Calculated properties

DFT (LDA) gives vacancy-compensated Gd-doped Pca2₁ HfO₂, Gd on 6.25% of cation sites and vacancies on 1.56% of O sites ((111) epitaxial film, biaxial strain of +3%, alloy modelled by one Hf₃₀Gd₂O₆₃ SQS, spatially uniform switching by oxygen transit through the metal planes, via Pbcm) (remark: not checked against measurements) a switching barrier of 178.1 meV per formula unit, an energy of the reversed state relative to the start, with the dopants left in place of -5.0 meV per formula unit and a spontaneous polarization (half the charge switched along c) of 72.9 μC/cm². rev-vdW-DF2 gives gaseous Hf(C16H34N2O2)2 (C16H34N2O2 has SMILES CN(CCN(C)CC([O-])C(C)(C)C)CC([O-])C(C)(C)C) (from the crystal with space group P-1, 2 formula units per primitive cell, hypothetical packing copied from the Zr analogue, an ordered model of a disordered crystal) a dipole moment of 1.62 D, a mean Hf-O bond length of 2.056 Å and a mean Hf-N bond length of 2.627 Å. r2SCAN+rVV10 predicts that the reaction SiH3CH3(g) → SiH2CH3* + H* (dissociative adsorption) at the two atoms of one dimer (bare Ge and bare Ge) on clean Si(001)-(2×1) whose top two atomic layers are Ge (in-plane supercell area 2.36 nm²) has a Si-Ge distance at the transition state (a bond that the reaction forms) of 2.72 Å, a H-Ge distance at the transition state (a bond that the reaction forms) of 1.64 Å, a Si-H distance at the transition state (a bond that the reaction breaks) of 1.84 Å and a lower bound on the transition state's imaginary frequency of 301 cm-1. DFT (r2SCAN) predicts that a tungsten-for-hafnium substitution paired with an oxygen interstitial in ZrHfO₄ (No. 7) (polar orthorhombic phase, Hf and Zr in alternate (001) planes, charge 0, at a 3-fold site of O, C1 symmetry, local vibrational mode: the 2nd highest of 2, mostly of atoms other than the defect's O) (remark: its lab check passed, but had no case like this; may lie within the host's longitudinal optical band) has a harmonic wavenumber of 819 cm-1, a harmonic wavenumber (¹⁸O in place of ¹⁶O at the defect's O) of 814 cm-1 and a harmonic wavenumber (¹⁸O in place of ¹⁶O at an O 2.44 Å from the defect's O) of 800 cm-1. a mean-field microkinetic model on optB88-vdW//rev-vdW-DF2 (worse than guessing on published processes) predicts that the thermal ALD cycle Ti(C₆H₆)₂ → purge → SiCl₄ → purge → H₂ → purge for Ti₅Si₃ on the Si/Ti-terminated (0001) surface of Ti₅Si₃ (doses: 10 Pa for 2 s then 100 Pa for 10 s then 100 Pa for 10 s, with 5 s purges) (remark: this model missed its lab check; growth from the precursor alone may be false; the model has no sink for the precursor's carbon, so any that stays limits growth; some by-products' volatility is assumed; no growth of Ti5Si3, with solid TiCl3 favoured; that may be false, as this functional puts deposition too far uphill) has a net Si growth per cycle (200 °C) of -0.068 atoms/nm² and a net Ti growth per cycle (200 °C) of -0.11 atoms/nm². hybrid DFT (HSE06) gives Ge on Zr's site next to Ge on Zr's site in monoclinic ZrO2 (P21/c) (charge +1, spin 1/2, about Ci symmetry, nucleus: Zr with 7 O at 2.03 to 2.44 Å, 3.92 Å from the atom with the most spin, mean of 2 alike) (remark: the isotropic part is numerically unsure by about 3 MHz; the isotropic part lacks core polarization) a principal ⁹¹Zr hyperfine value (smallest in size) of -1.02 MHz, a principal ⁹¹Zr hyperfine value (middle in size) of -1.11 MHz and a principal ⁹¹Zr hyperfine value (largest in size) of -1.95 MHz. rev-vdW-DF2 on r2SCAN+rVV10 geometries predicts that one H2 molecule in amorphous SnO2 (at one cell's lowest site, centred 2.42 Å from the nearest atom of the undisturbed glass, closest contact H to O 2.08 Å) (remark: not checked against measurements; a learned potential made the glass; for the intact gas, which may also react with the glass) has a solution energy (from the free gas, negative if bound) of 0.11 eV. r2SCAN+rVV10//rev-vdW-DF2 gives the reaction TiCl4* + SiI3* → TiCl3* + SiClI3* on Si-terminated C49-TiSi2(021) (axes a < c < b) (remark: this method puts whole depositions too far uphill; the surface itself rearranges; an adsorbate has partly split) a reaction energy (each species adsorbed separately) of 0.14 eV. r2SCAN+rVV10 predicts that the reaction Si-O + HF → Si-F + H-O of one molecule with one Si-O bond in amorphous Na2Si2O5 (at one 1.57 Å bond picked for a low transition state, with the attacked Si bonded to 4 O, and the leaving O to 1 Si and 3 Na at angles of 94°, 99° and 127° to the bond) (remark: a learned potential made the glass; other bonds change too; rough, as the saddle's unstable mode wasn't resolved; the attacked bond doesn't fully break; a higher saddle may lie on the way) has a zero-point correction to the transition-state energy (relative to the free gas and the empty glass) of 0.08 eV. r2SCAN+rVV10 gives an MFM capacitor at 0 V (ferroelectric: tetragonal P4mm BaTiO₃ (001), both electrodes: Pt (001)) (thickness 17 cation planes, BaO termination, fcc Pt electrodes matched to the film, ideal abrupt single-domain, top-interface outermost cation layer fully replaced by Ca, P away from the top interface, planes counted from the top interface (the one P points away from)) (remark: not checked against measurements) a mean cation Bader charge in cation plane 7 of 1.56 e, a mean cation Bader charge in cation plane 8 of 2.28 e, a mean cation Bader charge in cation plane 9 of 1.56 e, a mean cation Bader charge in cation plane 10 of 2.28 e, a mean cation Bader charge in cation plane 11 of 1.56 e and a mean cation Bader charge in cation plane 12 of 2.28 e. HSE06-D3(BJ)//r2SCAN+rVV10 predicts that the reaction SnCl4(g) + H* → SnCl3* + HCl(g) (exchange with a surface group; the two bonds swap partners) at a surface Ge atom on Ge(001) surface with a 2×1 surface unit cell and H termination (in-plane supercell area 2.56 nm²) (remark: not checked against measurements) has an adsorption energy before reaction (negative if bound) of -0.64 eV and a reaction energy (from the separated reactants to the separated products) of -0.86 eV. r2SCAN+rVV10 gives CF2 adsorbed on fluorinated α-Al2O3(1-102), with 8.2 terminal F and 8.2 bridging F per nm² (coverage 0.82 per nm², intact) (remark: the surface is metastable, as it has a lower form; a bond of the surface opens) a deformation energy of the surface of 0.82 eV, a deformation energy of the adsorbate of 0.12 eV, an interaction energy of the deformed adsorbate and surface of -2.60 eV, a nonlocal dispersion term of the adsorption energy of -0.14 eV, a zero-point energy change on adsorption of 0.11 eV and a highest harmonic wavenumber of the adsorbate of 1379 cm-1. r2SCAN+rVV10//rev-vdW-DF2 predicts that the reaction Al(CH3)3* → Al(CH3)2* + CH3* on Al-terminated RuAl(100) precovered with 3.1 (Cp) per nm² (1.61 nm² cell) (remark: this method puts whole depositions too far uphill; an adsorbed state may be short-lived) has a reaction energy (each species adsorbed separately) of 0.11 eV. TASK on r2SCAN geometries predicts that BAs (F-43m) with Ge on 3.12% of the As sites (1.1×10²¹ cm⁻³) (periodic array of neutral dopants, at the undoped r2SCAN lattice, no spin-orbit coupling) (remark: not checked against measurements) has a shift of the valence band edge on doping (aligned at the host's cores) of 0.151 eV, a spectral weight kept by the valence band edge of 97 %, a share of the valence band edge on Ge of 4.1 %, a shift of the conduction band edge on doping (aligned at the host's cores) of 0.078 eV, a spectral weight kept by the conduction band edge of 99 % and a share of the conduction band edge on Ge of 1.0 %. DD-r2SCAN gives an yttrium-for-hafnium substitution paired with an oxygen vacancy in baddeleyite-type HfO₂ (O sublattice position coordinated by 3 Hf atoms, mean separation 2.08 Å, total spin magnetization 0 μB (charge state +1), 1 μB (charge state 0), metastable state of the 0 defect) (remark: such values missed their lab check) a vertical emission energy if radiative (electron capture at charge +1) of 0.89 eV and a vertical photoionization energy (electron release from charge 0) of 3.59 eV. LAK on r2SCAN geometries gives a Ga atom (bonded to 5 O; 3.06 Å from the defect) at interstitial H (charge -1; as a hydroxyl; nearest metals Ga at 2.4 Å, Ga at 2.4 Å, Ga at 2.5 Å, In at 2.6 Å and Ga at 3.1 Å) in a-InGaO (In:Ga = 1:2) (remark: such values missed their lab check; a learned potential made the glass; metals trap two of the electrons, and in HSE06 such forms are almost never as stable as charge +1; includes a lasting rearrangement of the glass) a quadrupole coupling C_Q of ⁷¹Ga of 8.3 MHz. r2SCAN+rVV10 gives the etch step (*O)2SiF2 + H2O(g) → (*O)SiF2(OH) + *OH (H2O breaking the Si-O back bond; once the site has reacted with 1 HF) on α-quartz SiO₂(101̄0) surface with 7.6 vicinal Si-OH groups per nm² (A_cell = 1.31 nm²) a zero-point correction to the activation barrier (from the adsorbed state) of -0.10 eV, a zero-point correction to the transition-state energy (relative to the separated reactants) of 0.00 eV, a zero-point correction to the adsorption energy before reaction of 0.11 eV and a zero-point correction to the reaction energy (from the separated reactants to the product) of 0.10 eV. rev-vdW-DF2 predicts that the band of the In-O stretch of O bonded to two Ga and In (mixed with the Ga-O stretch of O bonded to two Ga and In; skeletal bend at Ga bonded to five O; one mode per cell) at the reacting site before the step O-GaMe2* + H2O → O-GaMe(OH)* + CH4 (earlier: GaMe3 binds at O-H and loses Me as CH4) on a-InGaZnO₄ terminated by OH at an areal density of 6.9 nm⁻² (1.2 nm² per periodic cell) (remark: not checked against measurements; one small patch, and a learned potential made the glass) has an infrared intensity (per cell, field normal to the surface) of 98 km/mol. LAK + Landauer transport gives Ag at the (112̄1)[11̄00] symmetric tilt grain boundary in hcp Ru (solute in place of Ru, solute density per area 2.39 nm⁻²) (remark: the same calculation in r2SCAN missed its lab check on pure metals' clean boundaries; may not be converged) a specific resistance added to the clean boundary's of 0.117 fΩ m², a specific resistance of 0.515 fΩ m², a mean electron reflection probability of 44.7 % and a Landauer conductance per area of 0.8688 ×10¹⁵ S/m². DFT (r2SCAN) gives a germanium vacancy paired with an interstitial hydrogen atom in α-quartz GeO₂ (charge -3, C1 symmetry, local vibrational mode: the highest of 3, mainly a stretch of O-H) a share of the mode's kinetic energy (on the defect's H) of 0.91, a share of the mode's kinetic energy (on an O 1.05 Å from the defect's H) of 0.09 and an angle of the motion from the c axis (for the defect's H) of 6 degrees. LAK on r2SCAN geometries predicts that an O atom (bonded to 1 In and 2 Ga; 2.64 Å from the defect) at an O vacancy holding one H (charge -1; as H on metal; the missing O was bonded to 2 In, 1 Ga and 1 Zn; nearest metals Ga at 2.1 Å, In at 2.2 Å, Zn at 2.2 Å, In at 2.4 Å and Zn at 3.2 Å) in non-crystalline In–Ga–Zn oxide with [In]:[Ga]:[Zn] = 1:3:2 (remark: such values missed their lab check; a learned potential made the glass; it may ionize in a larger cell; metals trap two of the electrons, and in HSE06 such forms are almost never as stable as charge +1) has a quadrupole coupling C_Q of ¹⁷O of 5.69 MHz. PBEsol on r2SCAN geometries predicts that Sb on Ru's site in amorphous Ru70Ta30 (mean over sites) (remark: the same calculation in r2SCAN missed its lab check; a learned potential made the glass; only 2 sites gave a value; sites were chosen for an easy hop of the host's atom) has an activation energy of the vacancy hop relative to Ru's own (barrier difference less binding) of -0.97 eV. DFT (r2SCAN) gives vacancy-compensated Mg-doped Pca2₁ Hf₀.₅Zr₀.₅O₂, Mg on 6.25% of cation sites and vacancies on 3.12% of O sites (ε_biax = -2%, (111) film, one Hf₁₅Zr₁₅Mg₂O₆₂ SQS, monodomain, axes: 1 long, 3 along P (P = 0 in fluorite)) (remark: not checked against measurements) a piezoelectric constant d33,f of a clamped film (along its normal) of -3.99 pm/V. ωB97M-V//ωB97X-D3(BJ) gives the gas-phase ion-pair formation e⁻ + Ti(OMe)4(AsH3) → Ti(OMe)3(AsH3)⁺ + OCH3⁻ + e⁻ (remark: not checked against measurements) a thermochemical threshold energy at 0 K of 7.85 eV. DFT (r2SCAN) gives an O atom (bonded to 3 Ga; 3.02 Å from the defect) at interstitial H (charge -1; as H on metal; nearest metals Ga at 1.6 Å, Ga at 1.8 Å, Ga at 3.3 Å, Ga at 3.3 Å and Ga at 3.4 Å) in a-Ga₂O₃ (remark: such values missed their lab check; a learned potential made the glass; usually not the lowest form at this charge) a quadrupole coupling C_Q of ¹⁷O of 5.63 MHz and a field-gradient asymmetry η of 0.29. HISS predicts that a Ga dangling bond (backed by three N) with added CH3 near the interface of Si3N4 on the polar faces of GaN (0.6 Å into the GaN from interface 1, the Ga face, (0001), of GaN against Si3N4) (remark: one site in one model; a metastable level in HSE06; the glass itself may hold the carrier; a lower structure may be missing; the carrier is trapped on other atoms nearby; its depth differs with its charge; the same calculation in HSE06 missed its lab check) has a transition level above valence band of GaN (+1/0) of 0.83 eV. LAK on r2SCAN geometries predicts that an O atom (bonded to 1 In and 2 Ga; 3.32 Å from the defect) at an O vacancy with one H 5.5 Å away (charge +1; as H on metal; the missing O was bonded to 1 In and 2 Ga; the metals nearest to the vacant site are Ga at 1.8 Å, Ga at 2.1 Å, In at 2.3 Å, Ga at 2.8 Å and Ga at 3.3 Å) in non-crystalline In–Ga–Zn oxide with [In]:[Ga]:[Zn] = 2:3:1 (remark: such values missed their lab check; a learned potential made the glass) has a quadrupole coupling C_Q of ¹⁷O of 4.39 MHz. r2SCAN+rVV10 with HSE06 band edges predicts that Si on Se's site in Ge4SeS3 (P-1) (an ordered alloy) (remark: a further charge may be stable) has a lowest stable charge of -2 e. r2SCAN+rVV10 gives a polar Pca2_1 Hf₀.₅Zr₀.₅O₂(001) slab between the (110) faces of two chromium electrodes shorted together (8 cation planes thick, ordered alloy, bcc Cr strained to fit the film, abrupt single-domain model, polarization counted from cubic fluorite, planes counted from the interface that the polarization points away from) (remark: not checked against measurements; the electrode is strained by up to 5.4%) a density of states at the Fermi level in cation plane 7 of 0.0078 per eV per cation and a density of states at the Fermi level in cation plane 8 of 0.17 per eV per cation. ωB97X-D3(BJ) gives gaseous Cu(nacnac)(OH2) (name: aqua(N,N'-dimethyl-2,4-pentanediiminato)copper) a zero-point energy of 5.939 eV. DFT (PBEsol) predicts that the band of the symmetric N-C stretch of CH3 bonded to N (mixed with the motion of the slab's own bonds; 4 modes per cell) at the reacting site after the step C-H* + Hf(NMe2)4 → C-Hf(NMe2)3* + HNMe2 on diamond C(111):H surface (one H per top-layer C) (0.9 nm² per periodic cell) (remark: not checked against measurements; the product may have lower forms; less sure, as it couples to atoms that were held) has an infrared intensity (per cell, field normal to the surface) of 19 km/mol. rev-vdW-DF2 gives an ordered monolayer of the carboxylic acid C12H22O2 (R-COOH → RCOO* + ½ H2, R = undec-10-enyl) on (110) face of bare tantalum (molecular coverage 3.72 nm⁻², 2 per periodic cell) (remark: not checked against measurements) a work function of the uncoated surface of 5.06 eV.